Task: estimate the r²SCAN ΔSCF result for a random atom in In-Zn-O in the amorphous phase (In:Zn at. ratio 5:1) (defectless) (remark: not checked against measurements; a learned potential made the glass).
Answer: site-averaged In 3d CLS (14 sites, site BE minus mean In BE in the defect-free film) -0.07 eV, In 3d BE shift vs. the defect-free film's In mean (lowest of 14 sites) -0.43 eV, highest of 14 site-resolved indium 3d binding-energy shifts, with the indium mean in the defect-free film taken as zero 0.32 eV, In 3d binding energy shift scatter (1σ, 14 sites) 0.23 eV, In 3d core-level shift (CLS) averaged over the 3 sites with 5 O as bonded neighbours and referenced to the mean In binding energy in the defect-free film 0.07 eV and In 3d core-level shift (CLS) averaged over the 11 sites with 6 O as bonded neighbours and referenced to the mean In binding energy in the defect-free film -0.11 eV